First-principles data

With HSEsol, we obtain for cadmium mercury zinc sulfide (Cd2HgZn2S5) (Cm) a calculated band gap of 1.83 eV.

With r2SCAN, we obtain for KAg3F6 (Cmmm) (remark: doubtful) a lattice constant c of 3.590 Å.

Calculations on Nb_Al (4-fold site) in C2A (Ca2Al2O5) (Ima2) (1 in 8) with WC yield a calculated widest gap near the Fermi level of 2.143 eV and a calculated gap between filled and empty levels of 1.189 eV.

With PBEsol, we obtain for intermetallic ScCoCuIn (F-43m) a bulk modulus of 124 GPa.

With r2SCAN, we obtain for neutral V_Te (site 4 of 5) in cadmium zinc telluride (Cd2Zn3Te5) (Cm) (30-atom cell, from the pure elements) a formation energy of 3.11 eV.

Calculations on a neutral Co vacancy (site 4 of 4) in Ta3NbCo12 (Cmmm) (32-atom cell) with PBEsol yield a mean outward shift of the defect site's first shell of neighbours of -0.008 Å and a largest shift of a host atom of 0.081 Å.

Calculations on a (110)-oriented surface of intermetallic Sc5Co4Sn (P4/mmm) (4.3 Å film) with r2SCAN yield a density of states within about 0.2 eV of the Fermi level of 0.696 states/eV per atom and a spin polarisation near the Fermi level of -19.69 %.

Calculations on a (100)-oriented surface of H2MnOCl2 (Pnma) (8.9 Å film) with r2SCAN yield a net magnetic moment of 0.83 μB/atom.

With HISS, we obtain for a (100)-oriented surface of CaAg2SiSe4 (I222) (14.1 Å film) (remark: doubtful: it includes the strain energy of another functional's geometry) a surface energy of 0.25 J/m2.

With rVV10, we obtain for P substituting for S in Sn3Ge2S2Se8 (P-3m1) (1 in 6) a lattice constant a of 3.884 Å, a lattice constant c of 28.13 Å, a mean distance from the doped site to its 3 nearest neighbours of 2.666 Å and a change in volume per atom of -1.114 %.

Calculations on a (100)-oriented surface of intermetallic Ti2CoIn (C2/m) (6.2 Å film) with r2SCAN yield a density of states within about 0.2 eV of the Fermi level of 0.709 states/eV per atom.

Calculations on neutral V_Rh in intermetallic Mg3TiRh4 (P4/mmm) (32-atom cell) with r2SCAN yield a mean outward shift of the defect site's first shell of neighbours of -0.006 Å and a largest shift of a host atom of 0.083 Å.